{"compound": "Si(OEt)4 adsorbed on fluorinated α-Al2O3(0001), with 15.3 bridging F per nm²", "system": "molecular adsorbate, areal density 0.73 nm⁻²", "method": "r²SCAN+rVV10", "shortest nonbonded distance from adsorbate O to surface Al [Å]": 3.40}